Compound, Symmetry, System, Theory, Remark, Result, measured
TiSiO4, No. 216, -, PET-MAD-S 1.6 (machine-learned potential), -, bulk modulus B_0 111 GPa, -
In2AlGaO6, R3, "-3% biaxial strain in the (0001) plane, other dimensions held", mBJ, -, calculated lowest direct band-gap energy E_dir 4.250 eV, -
Cu3Au-type ScIr3, -, -, r2SCAN meta-GGA, -, mean atomic volume 15 A^3/atom, -
Bi3SbTe6, No. 160, "(0001) in-plane biaxial strain of -3%, no out-of-plane cell relaxation", PBE+D3(BJ), -, mean nearest-neighbor separation 3.043 Å; smallest first-neighbour distance of bismuth 3.029 Å; distance from Bi to its farthest first-shell neighbor 3.190 Å, -
Co9Cu5, No. 156, under biaxial strain of -2.4% in the (0001) plane, PET-OMat-S (machine-learned potential), -, mean atomic volume 11 A^3/atom, -
rhombohedral WS2, -, "(0001) in-plane biaxial strain of -4.5%, no out-of-plane cell relaxation", DFT-LDA, -, strain energy per atom 77.36 meV atom⁻¹; half-trace of the in-plane stress tensor (compression negative) -18.00 GPa, -
Zn3In2S6, P3m1, +1.2% biaxial strain in the (0001) plane, PBE+D3(BJ), without LO-TO splitting, top zone-centre optical mode 382 cm-1, -
HfZrCl8, P2, -, r2SCAN meta-GGA, doubtful, electron effective mass 5.90 m0, -
CaZnCo2Al8, No. 65, -, GGA-PBE, -, density of states within about 0.4 eV of the Fermi energy 0.292 states/eV per atom, -
Pt2Al3, No. 164, at p = 4 GPa, revTPSS, -, density of states within about 0.2 eV of the Fermi energy 0.173 states/eV per atom, -
BaSrHf2O6, No. 123, under uniaxial strain of -1% in the [001] direction, SevenNet-l3i5 (machine-learned potential), -, strain energy per atom 1.368 meV atom⁻¹; uniaxial stress (tension positive) -3.063 GPa, -
Y2PbZrO6, No. 155, -, MACE-MPA-0+D3(BJ) (machine-learned potential), -, formation energy -3.0 eV/atom, -
CrTiVN3, No. 156, -, PET-OMat-S (machine-learned potential), -, bulk modulus B_0 248 GPa, -
ordered Mg0.5Zn0.5O, No. 156, under biaxial strain of +1% in the (0001) plane, DFT-LDA, -, perpendicular strain ε_⊥ along the (0001) normal -1.267 %, -
ZrSi7C4Ge4, No. 156, -, DFT-LDA, doubtful: it includes the strain energy of another functional's geometry, formation energy 0.1 eV/atom, -
CSiO4, No. 20, -, HSE06@PBE, -, calculated band-gap energy 8.6 eV, -
wurtzite CdS, No. 186, -, r2SCAN meta-GGA, -, wavenumber of the lowest-lying optical phonon at the Brillouin zone centre (negative if imaginary) 42.38 cm-1; ⟨ε_∞⟩ 5.400; directionally averaged long-wavelength refractive index 2.324, "electronic permittivity 5.3 (hexagonal, 298 K), refractive index 2.506 (greenockite, at 589 nm)"
La3Sc, Imm2, -1.2% uniaxial strain along [010], r2SCAN meta-GGA, -, mean atomic volume 34 A^3/atom, -
Ru, Fm-3m, -, rev-vdW-DF2, -, density of states within about 0.2 eV of the Fermi energy 1.080 states/eV per atom; average Fermi velocity 6.825 10⁵ m/s; G_Hill 187.8 GPa; Young's modulus E in the Hill approximation 472.8 GPa; elastic stiffness c11 491.8 GPa; elastic stiffness c12 243.7 GPa, "Ru (P63/mmc): Young's modulus 413.7 GPa (polycrystal, 293 K); Ru (hcp, P63/mmc): shear modulus 173 GPa (298 K, annealed)"
hexagonal Ti5Si3, -, -, WC, -, density of states within about 0.4 eV of the Fermi energy 0.662 states/eV per atom, -
LaNiIn2, Cmmm, -, PET-OMat-S (machine-learned potential), -, formation energy -0.4 eV/atom, -
Na4RuO4, No. 87, -, revPBE, doubtful: it includes the strain energy of another functional's geometry, formation energy -1.2 eV/atom, -
Li2TaNbO6, No. 5, under biaxial strain of -4.5% in the (001) plane, GGA-PBE, doubtful, directionally averaged hole effective mass (harmonic mean) 1.477 m0, -
Au3Cu4, No. 44, under biaxial strain of +2% in the (001) plane, PET-OMAD-S (machine-learned potential), -, strain energy per atom 3.933 meV atom⁻¹; half-trace of the in-plane stress tensor (compression negative) 2.283 GPa, -